HSE06 + spin-orbit coupling gives n-type conduction in CuGa<sub>3</sub>As<sub>2</sub>Se<sub>2</sub> [P-4m2, tetragonal] a thermoelectric power at 600 K and a carrier density of 1e+18 cm⁻³ of -278 uV/K, a thermoelectric power at 600 K and a carrier density of 1e+19 cm⁻³ of -121 uV/K and a thermoelectric power at 600 K and a carrier density of 1e+20 cm⁻³ of -84 uV/K.
HSE06 + spin-orbit coupling predicts that p-type conduction in SrAl<sub>2</sub>(PO<sub>4</sub>)<sub>2</sub>F<sub>2</sub> [P2<sub>1</sub>2<sub>1</sub>2<sub>1</sub>, orthorhombic] (remark: The holes are so heavy that they may hop rather than move in bands, which the calculation assumes) has a thermoelectric power at 600 K and a carrier density of 1e+18 cm⁻³ of 808 uV/K, a thermoelectric power at 600 K and a carrier density of 1e+19 cm⁻³ of 609 uV/K, a thermoelectric power at 600 K and a carrier density of 1e+20 cm⁻³ of 411 uV/K and a thermoelectric power at 600 K and a carrier density of 1e+21 cm⁻³ of 215 uV/K.
r2SCAN + spin-orbit coupling predicts that p-type conduction in B-type Y<sub>2</sub>O<sub>3</sub> has a thermoelectric power at 600 K and a carrier density of 1e+18 cm⁻³ of 813 uV/K, a thermoelectric power at 600 K and a carrier density of 1e+19 cm⁻³ of 615 uV/K, a thermoelectric power at 600 K and a carrier density of 1e+20 cm⁻³ of 417 uV/K and a thermoelectric power at 600 K and a carrier density of 1e+21 cm⁻³ of 227 uV/K.
HSE06 + spin-orbit coupling predicts that holes in Ag2CdGeTe4 [I-4] has a thermoelectric power at 600 K and a carrier density of 1e+18 cm⁻³ of 536 uV/K, a thermoelectric power at 600 K and a carrier density of 1e+19 cm⁻³ of 345 uV/K, a thermoelectric power at 600 K and a carrier density of 1e+20 cm⁻³ of 169 uV/K and a thermoelectric power at 600 K and a carrier density of 1e+21 cm⁻³ of 59 uV/K.